Simulation summary

Crystal; Space group; System; Method; Near-Fermi-level density of states (DOS, window half-width ≈ 0.4 eV) [states/eV per atom]
Ca2Sr3Sb3; #193; Sc_Ca, 1 in 8; DFT (PBEsol); 0.471